Q: What does HSE06 give for a substitutional Co impurity at the B site (Co(B)) in cubic boron nitride (q = -1, 3 unpaired spins)?
A: The d(Co–N) for the 4 closest N atoms is 1.80 Å and the k_stretch(Co–N) for the 4 nearest N atoms is 21.2 eV/Å².